PBEsol ΔSCF on r2SCAN+rVV10 geometries run on clean Co(0001), surface Co atom (bonded to 9 Co, and to Si of the adsorbate; 0.1 Å below the adsorbate-free surface's top heavy atom) beside reacted Si2Cl6 (split into Cl3Si2 (on Co) and 3 × Cl (on Co)), coverage 1.19 per nm² (remark: its lab check passed, but had no case like this; other products may be lower; about the mean of a spin-split line) finished: Co 2p3/2 CLS relative to the substrate component = -0.08 eV
RPBE ΔSCF on r2SCAN+rVV10 geometries run on bare CoSi2(111), ending in a Si-Co-Si trilayer, Co atom (in C4CoO4; bonded to 4 C, and to Si of the surface; Co-C 1.76 to 1.83 Å, Co-surface Si 2.46 Å) of reacted Co2(CO)8 (split into 2 × C4CoO4 (on Co and Si)), coverage 0.91 per nm² (remark: not checked against measurements; other products may be lower; less sure for a transition metal in a compound) finished: work-function-corrected Co 2p3/2 BE shift (adsorbate-free surface Φ added) relative to Co bonded to 5 C and Co in gas-phase Co2(CO)8 = -1.84 eV